crystal	symmetry	system	method	remark	result
zincblende InP	No. 216	arsenic-for-indium substitution, in its lowest form at each charge	DFT-r2SCAN	-	(+/0) CTL above the VBM 0.63 eV; shift per unit pressure of the (+1/0) defect level measured from the valence band edge, ET − EV 20 meV/GPa; d[EC − ε(+1/0)]/dP 65 meV/GPa
ferroelectric orthorhombic HfO2	-	gold interstitial	r²SCAN with HSE06 band edges	a lower state may be missing; spin-orbit coupling matters here, and is left out; less sure for a partly filled d or f shell; the carriers may be the host's own; an unsure finite-size correction; a charge may not be stable; the host's gap may be too narrow	(4+/3+) CTL above the VBM 0.39 eV; (4+/3+) CTL below the CBM 5.70 eV
vacancy of S in free-standing monolayer MoSSe (Janus 2H)	-	-	r²SCAN+rVV10+SOC	such values missed their lab check	(+/0) CTL above the VBM -0.19 eV; (+/0) CTL below the CBM 1.79 eV; absolute (+1/0) transition level (vacuum level = 0) -6.00 eV; (0/-) CTL above the VBM 1.45 eV; (0/-) CTL below the CBM 0.15 eV; absolute (0/-1) transition level (vacuum level = 0) -4.36 eV
N occupying the oxygen site in a-InGaZnO4	-	at an O site originally bonded to Ga at 2.02 Å, In at 2.11 Å, In at 2.16 Å, In at 2.29 Å	DFT-r2SCAN	a learned potential made the glass; not checked against measurements, and a related check on crystals missed; one site in one model; includes a lasting rearrangement of the glass	(+/-) CTL above the VBM 0.78 eV
zincblende InAs	-	zinc interstitial	r²SCAN+rVV10 with HSE06 band edges + a hydrogenic model with r²SCAN's band mass	a lower state may be missing; spin-orbit coupling matters here, and is left out; this method missed its lab check	(2+/+) CTL above the VBM 0.41 eV; (2+/+) CTL below the CBM 0.01 eV; (+/0) CTL above the VBM 0.42 eV; (+/0) CTL below the CBM 0.00 eV
zinc-blende AlP	F-43m	S on P's site	HSE06 + a hydrogenic model with r²SCAN's band mass	this method missed its lab check	(+/0) CTL above the VBM 2.23 eV; (+/0) CTL below the CBM 0.05 eV
2H-MoTe2	No. 194	tantalum-for-molybdenum substitution	r²SCAN+rVV10 with HSE06 band edges + a hydrogenic model with r²SCAN's band mass	spin-orbit coupling matters here, and is left out; less sure for a partly filled d or f shell; this method missed its lab check	(0/-) CTL above the VBM 0.08 eV; (0/-) CTL below the CBM 1.11 eV
α-Al2O3	R-3c	Y on Al's site, net spin 1 μB at charge +1 and 0 μB at charge 0	DFT-HSE06	-	(+/0) CTL above the VBM 0.42 eV; (+/0) CTL below the CBM 7.69 eV
wurtzite BeO	No. 186	boron-for-oxygen substitution	G0W0 from r²SCAN + r²SCAN relaxation energies	an unsure finite-size correction; may be too deep; the host's gap may be too narrow; not converged with the cell's size; not checked against measurements	(5+/3+) CTL above the VBM 2.68 eV; (3+/2+) CTL above the VBM 4.71 eV
diamond (C)	-	substitutional fluorine dopant, net spin 1 μB at charge +2 and 0 μB at charge +1	DFT-r2SCAN	may be a broken-symmetry spin state; one charge would lose its carrier to a band; this method missed its lab check	(2+/+) CTL above the VBM -0.23 eV; (2+/+) CTL below the CBM 4.59 eV
Si2ON2	No. 36	bismuth-for-silicon substitution	r²SCAN with HSE06 band edges + a polaron self-interaction correction	spin-orbit coupling matters here, and is left out; a charge may not be stable; the host's gap may be too narrow; this method missed its lab check	(0/-) CTL above the VBM 2.77 eV; (0/-) CTL below the CBM 3.85 eV
4H-SiC	P63mc	Nb on C's site, on the 2a site with 4 Si neighbours at a mean 1.89 Å	DD-RSH-CAM	less sure for a partly filled d or f shell; a charge may not be stable	(+/0) CTL above the VBM 2.63 eV; (+/0) CTL below the CBM 0.71 eV; (0/-) CTL above the VBM 2.75 eV; (0/-) CTL below the CBM 0.59 eV